Calculations on beta1-K2ThF6 with r²SCAN yield a root-mean-square displacement of potassium along the c axis at 298 K of 0.154 Å, a root mean square atomic displacement (K, ⊥ c, 298 K) of 0.113 Å, a root-mean-square displacement of thorium along the c axis at 298 K of 0.070 Å, a root mean square atomic displacement (Th, ⊥ c, 298 K) of 0.090 Å, a root-mean-square displacement of fluorine along the c axis at 298 K of 0.115 Å and a root mean square atomic displacement (F, ⊥ c, 298 K) of 0.121 Å. With r²SCAN, we obtain for SrPdPt2O6 in Cmmm a square root of the a-axis mean-square displacement of Sr at 298 K of 0.092 Å, an rms vibrational amplitude of Sr in the b direction at 298 K of 0.072 Å, a root-mean-square displacement of strontium along the c axis at 298 K of 0.073 Å, a square root of the a-axis mean-square displacement of Pd at 298 K of 0.057 Å, an rms vibrational amplitude of Pd in the b direction at 298 K of 0.056 Å and a root-mean-square displacement of palladium along the c axis at 298 K of 0.066 Å. Calculations on Cu2MnHfS4 in I-42m with r²SCAN yield a root-mean-square displacement of copper along the c axis at 298 K of 0.173 Å, a root mean square atomic displacement (Cu, ⊥ c, 298 K) of 0.139 Å, a root-mean-square displacement of manganese along the c axis at 298 K of 0.125 Å, a root mean square atomic displacement (Mn, ⊥ c, 298 K) of 0.127 Å, a root-mean-square displacement of hafnium along the c axis at 298 K of 0.104 Å and a root mean square atomic displacement (Hf, ⊥ c, 298 K) of 0.101 Å. With r²SCAN, we obtain for orthorhombic perovskite TbRhO3 a square root of the a-axis mean-square displacement of O at 298 K of 0.073 Å, an rms vibrational amplitude of O in the b direction at 298 K of 0.083 Å and a root-mean-square displacement of oxygen along the c axis at 298 K of 0.076 Å. Calculations on Ag2FeInO4 in P-3m1 with r²SCAN+U yield a root-mean-square displacement of silver along the c axis at 298 K of 0.073 Å, a root mean square atomic displacement (Ag, ⊥ c, 298 K) of 0.123 Å, a root-mean-square displacement of iron along the c axis at 298 K of 0.087 Å, a root mean square atomic displacement (Fe, ⊥ c, 298 K) of 0.075 Å, a root-mean-square displacement of indium along the c axis at 298 K of 0.087 Å and a root mean square atomic displacement (In, ⊥ c, 298 K) of 0.066 Å. With r²SCAN, we obtain for Fe6GaSi in P4/mmm a root-mean-square displacement of iron along the c axis at 298 K of 0.068 Å, a root mean square atomic displacement (Fe, ⊥ c, 298 K) of 0.068 Å, a root-mean-square displacement of gallium along the c axis at 298 K of 0.068 Å, a root mean square atomic displacement (Ga, ⊥ c, 298 K) of 0.068 Å, a root-mean-square displacement of silicon along the c axis at 298 K of 0.071 Å and a root mean square atomic displacement (Si, ⊥ c, 298 K) of 0.071 Å. Calculations on SrAu2P4 in Fddd with r²SCAN yield a square root of the a-axis mean-square displacement of Sr at 298 K of 0.134 Å, an rms vibrational amplitude of Sr in the b direction at 298 K of 0.161 Å, a root-mean-square displacement of strontium along the c axis at 298 K of 0.145 Å, a square root of the a-axis mean-square displacement of Au at 298 K of 0.118 Å, an rms vibrational amplitude of Au in the b direction at 298 K of 0.109 Å and a root-mean-square displacement of gold along the c axis at 298 K of 0.127 Å. Calculations on BaVO2(AsO4) in P21/c with r²SCAN yield a square root of the a-axis mean-square displacement of Ba at 298 K of 0.108 Å, an rms vibrational amplitude of Ba in the b direction at 298 K of 0.093 Å, a root-mean-square displacement of barium along the c axis at 298 K of 0.101 Å, a square root of the a-axis mean-square displacement of V at 298 K of 0.090 Å, an rms vibrational amplitude of V in the b direction at 298 K of 0.077 Å and a root-mean-square displacement of vanadium along the c axis at 298 K of 0.081 Å. With r²SCAN, we obtain for LiMgN in Pnma a square root of the a-axis mean-square displacement of Li at 298 K of 0.120 Å, an rms vibrational amplitude of Li in the b direction at 298 K of 0.099 Å, a root-mean-square displacement of lithium along the c axis at 298 K of 0.102 Å, a square root of the a-axis mean-square displacement of Mg at 298 K of 0.069 Å, an rms vibrational amplitude of Mg in the b direction at 298 K of 0.075 Å and a root-mean-square displacement of magnesium along the c axis at 298 K of 0.073 Å. With r²SCAN, we obtain for BiP4O12 in C2/c a square root of the a-axis mean-square displacement of Bi at 298 K of 0.080 Å, an rms vibrational amplitude of Bi in the b direction at 298 K of 0.082 Å, a root-mean-square displacement of bismuth along the c axis at 298 K of 0.081 Å, a square root of the a-axis mean-square displacement of P at 298 K of 0.081 Å, an rms vibrational amplitude of P in the b direction at 298 K of 0.080 Å and a root-mean-square displacement of phosphorus along the c axis at 298 K of 0.090 Å. With r²SCAN+rVV10, we obtain for Fe4TeSe3 in Amm2 a square root of the a-axis mean-square displacement of Se at 298 K of 0.112 Å, an rms vibrational amplitude of Se in the b direction at 298 K of 0.112 Å and a root-mean-square displacement of selenium along the c axis at 298 K of 0.119 Å. With r²SCAN+U, we obtain for MgTi2O4 in Imma a square root of the a-axis mean-square displacement of Mg at 298 K of 0.078 Å, an rms vibrational amplitude of Mg in the b direction at 298 K of 0.075 Å, a root-mean-square displacement of magnesium along the c axis at 298 K of 0.070 Å, a square root of the a-axis mean-square displacement of Ti at 298 K of 0.078 Å, an rms vibrational amplitude of Ti in the b direction at 298 K of 0.073 Å and a root-mean-square displacement of titanium along the c axis at 298 K of 0.061 Å.